[RPBE on r2SCAN geometries] Ti2CN in I41/amd, interstitial Mn atom, atomically ordered alloy (remark: not checked against measurements): solution energy (against bulk Mn) = 6.16 eV
[DD-PBE0 on r2SCAN geometries] added Al atom in a-GeSe, charge state +3, EF at midgap, averaged over the lowest-energy site of each cell (remark: not checked against measurements; a learned potential made the glass): solution energy (against a free Al atom) = -3.50 eV
[PBEsol on r2SCAN geometries] an extra Ag atom in amorphous HfSiO4, charge +2, Fermi level at mid-gap, mean over cells' lowest sites (remark: not checked against measurements; a learned potential made the glass): solution energy (against bulk Ag) = 3.19 eV, solution energy (against a free Ag atom) = 0.10 eV
[PBEsol on r2SCAN geometries] dinickel silicide (Ni2Si) in Pnma, Pd atom occupying a Ni lattice site, lowest-energy inequivalent site, rich limits bounded by the elemental phases or spontaneous vacancy formation, competing compounds not considered (remark: not checked against measurements): solution energy (Ni-rich, Pd from bulk Pd) = 0.19 eV, solution energy (Si-rich, Pd from bulk Pd) = -0.74 eV
[HSE06 on r2SCAN geometries] an extra Ge atom in phosphosilicate glass with one P to eight Si, charge +1, Fermi level at mid-gap, mean over cells' lowest sites (remark: not checked against measurements; the glass is a bond-switching model; the glass settled further in some cells): solution energy (against a free Ge atom) = -1.41 eV
[r2SCAN on r2SCAN+rVV10 geometries] GeSe2 in the amorphous state, one H2O molecule, lowest-energy site in one cell, centered 3.08 Å from the nearest atom of the pristine glass, shortest contact H–Se 2.54 Å (remark: not checked against measurements; a learned potential made the glass): solution energy (from the free gas, negative if bound) = -0.38 eV
[RPBE on r2SCAN geometries] added Ag atom in a-TiB2, relaxed from the largest voids, site-averaged (remark: not checked against measurements; a learned potential made the glass; the glass settled further at some sites): solution energy (against bulk Ag) = 1.32 eV
[RPBE on r2SCAN geometries] MoP in P-6m2, Be on Mo's site, rich limits set by the pure elements or spontaneous vacancies, ignoring other compounds (remark: not checked against measurements): solution energy (Mo-rich, Be from bulk Be) = 2.55 eV, solution energy (P-rich, Be from bulk Be) = 1.29 eV
[optB86b-vdW on r2SCAN geometries] niobium trialuminide (NbAl3) in I4/mmm, vanadium atom occupying an Al lattice site, energetically preferred site among the inequivalent ones (remark: not checked against measurements): solution energy (against bulk V and bulk Al) = 1.36 eV
[PBE0-D3(BJ) on r2SCAN+rVV10 geometries] GeS2 in the amorphous state, one triplet O2 molecule, lowest-energy site in one cell, centered 2.77 Å from the nearest atom of the pristine glass, shortest contact O–S 3.29 Å (remark: not checked against measurements; a learned potential made the glass; the search can miss sites where the gas takes an electron or reacts): solution energy (from the free gas, negative if bound) = -0.23 eV
[PBEsol on r2SCAN geometries] rhodium monosilicide (RhSi) in Pnma, Zr atom occupying a Si lattice site, Δμi ≤ 0 and vacancy E_f ≥ 0 as the only bounds on the rich limits, no limits from other compounds (remark: not checked against measurements): solution energy (Rh-rich, Zr from bulk Zr) = -0.02 eV, solution energy (Si-rich, Zr from bulk Zr) = 1.75 eV
[RPBE on rescaled r2SCAN geometries] TaN in P-6m2, interstitial Cl, most stable site, Cl takes a site of N and pushes that atom out, Cl next to 6 Ta and 4 N, host N displaced off the lattice sites, Cl taken from Cl2 gas (remark: not checked against measurements; the small cell strains the interstitial, raising its energy): solution energy (without zero-point energy) = 9.12 eV, solution energy (with zero-point energy from r2SCAN) = 9.18 eV
[r²SCAN] borosilicate glass with 4 B per 15 Si and one extra Ni atom, charge state +1, EF at midgap, averaged over the lowest-energy site of each cell (remark: not checked against measurements; the glass is a bond-switching model): solution energy (against bulk Ni) = 2.57 eV, solution energy (against a free Ni atom) = -2.02 eV
[RPBE on r2SCAN geometries] added B atom in a-WSi2, relaxed from the largest voids, site-averaged (remark: not checked against measurements; a learned potential made the glass): solution energy (against bulk B) = 0.40 eV
[r²SCAN] ruthenium monosilicide (RuSi) in Pm-3m, Ca atom occupying a Si lattice site (remark: not checked against measurements; may not be converged with the cell's size): solution energy (against bulk Ca and bulk Si) = 1.18 eV
[PBEsol on rescaled r2SCAN geometries] zirconium disilicide (ZrSi2) in Cmcm, one P atom captured by the Zr monovacancy, P with 2 Si and 5 Zr neighbors, one Si having left its site to become an antisite on the Zr sublattice, including vacancy formation, P from PH3 with H2 as by-product, Zr chemical potential from pure Zr (remark: not checked against measurements): solution energy (without zero-point energy) = 3.92 eV, solution energy (with zero-point energy from r2SCAN) = 3.74 eV